Calculated properties

When the protonolysis reaction ZnCl2(g) + H2O2(g) → Zn(OOH)Cl(g) + HCl(g) is calculated with collision-limit rate theory on ωB97M-V//ωB97X-D3(BJ) (remark: this method missed its lab check on rates; no saddle was found, and the real rate may be far lower), the upper bound on log10(reaction probability per collision) at 100 °C (high-pressure limit) is -12.0, the upper bound on log10(reaction probability per collision) at 200 °C (high-pressure limit) is -9.3, the upper bound on log10(reaction probability per collision) at 300 °C (high-pressure limit) is -7.5 and the upper bound on log10(reaction probability per collision) at 400 °C (high-pressure limit) is -6.3.